Simulation summary

Compound; Space group; System; Functional; Remark; Result
GaAs; F-43m; Se on As's site at the intrinsic stacking fault on (111), charge +1; PBEsol on rescaled r2SCAN geometries (VASP); "not checked against measurements; uncertain by about 0.005 eV from the potential step across the fault"; dopant segregation energy at the site closest to the fault plane, taken from the side of the polar fault with the lower dopant energy, negative values meaning segregation is favored -0.025 eV
GaSb; F-43m, No. 216; S substituting for Sb at the (110) antiphase boundary, q = +1; HSE06 on r2SCAN geometries (VASP); not checked against measurements; "E_seg at the site nearest the fault plane, negative for binding 0.364 eV; minimum segregation energy among sites near the fault, negative if attractive -0.044 eV"
Re; P6₃/mmc, No. 194; Y solute atom at an Re lattice site near the I2 SF on (0001); RPBE on r2SCAN geometries; not checked against measurements; E_seg at the site nearest the fault plane, negative for binding -0.848 eV
InAs; F-43m, No. 216; He_i at a (110) anti-phase boundary (APB), after a lateral shift from the ideal structure, charge state 0; PBEsol on r2SCAN geometries; not checked against measurements; "E_seg at the most favorable fault site, negative for attraction to the fault -0.012 eV; minimum segregation energy among sites near the fault, negative if attractive -0.035 eV"
SiC; P6₃mc, No. 186; phosphorus substituting for silicon at a double Shockley-type stacking fault on (0001), (6,2) in Zhdanov notation,, 4H, Zhdanov sequence towards the Si face, q = +1; PBEsol on rescaled r2SCAN geometries (VASP); "not checked against measurements; uncertain by about 0.01 eV from the potential step across the fault"; "energy change on moving the guest from a bulk cubic site on its lower-energy side of the polar fault to the site nearest the fault plane (negative if bound) 0.100 eV; energy change on moving the guest from a bulk cubic site on its lower-energy side of the polar fault to the lowest-energy site near the fault (negative if bound) 0.038 eV"
Cu; Fm-3m, No. 225; substitutional Sb on the Cu site at the maximum of the generalized stacking fault energy (GSFE) curve for 1/2[1-10] slip on the (110) plane; r2SCAN; not checked against measurements; E_seg at the site nearest the fault plane, negative for binding -0.246 eV
GaN; P6₃mc, No. 186; Be_Ga at the (11-20) prismatic stacking fault, fault vector 1/2[1-101], defect charge q = -1; HSE06 on r2SCAN geometries; not checked against measurements; E_seg at the site nearest the fault plane, negative for binding -0.089 eV
Ru; P6₃/mmc, No. 194; Cu substituting for Ru at the (10-12) coherent twin boundary; r2SCAN; "not checked against measurements; the reference site may not be converged"; segregation energy at the smaller site in the fault plane (negative = bound) -0.457 eV
Si; Fd-3m, No. 227; Al_Si at the (111) extrinsic stacking fault, q = 0, including its carrier, as in heavily doped material; PBEsol on rescaled r2SCAN geometries (VASP); not checked against measurements; "E_seg at the site nearest the fault plane, negative for binding -0.081 eV; minimum segregation energy among sites near the fault, negative if attractive -0.080 eV"
single Sb-for-Si substitution 0.6 Å beneath the terminating Ni layer of δ-Ni₂Si(100); -; cell edges b₀ < a₀ < c₀, Sb sits off the site in the optimized structure; BEEF-vdW on rescaled rev-vdW-DF2 geometries; the same calculation in rev-vdW-DF2 missed its lab check on pure metals; impurity segregation energy, E(this site) − E(same site type 3.5 Å deep) -1.88 eV
Ga in place of one Si atom 0.6 Å below the Co/Si-terminated CoSi(100) surface; -; -; BEEF-vdW on rescaled rev-vdW-DF2 geometries; the same calculation in rev-vdW-DF2 missed its lab check on pure metals; impurity segregation energy, E(this site) − E(same site type 4.4 Å deep) -0.32 eV
W; Im-3m, No. 229; Mg substituting for W at the (112) coherent twin boundary; r2SCAN; "not checked against measurements; the reference site may not be converged"; "E_seg at the site nearest the fault plane, negative for binding 0.054 eV; minimum segregation energy among sites near the fault, negative if attractive -0.166 eV"